Simulation summary

compound	case	functional	remark	result
As vacancy complexed with F near the interface of coherently strained In0.5Ga0.5As on InP(001)	0.8 Å into the In0.5Ga0.5As from interface 1	HISS	one site in one model; a metastable level in HSE06; the same calculation in HSE06 missed its lab check	E(+2/+1) − EV, with EV of In0.5Ga0.5As 0.79 eV
O_As near the Al2O3/As-terminated In0.5Ga0.5As(001) interface	4.4 Å into the In0.5Ga0.5As from interface 1, the upper As-terminated (001) face of In0.5Ga0.5As against Al2O3, at a site bonded to 2 Ga + 2 In	TASK	one site in one model; includes a wider rearrangement of the stack; the same calculation in HSE06 missed its lab check	E(+1/-1) − EV, with EV of In0.5Ga0.5As 0.45 eV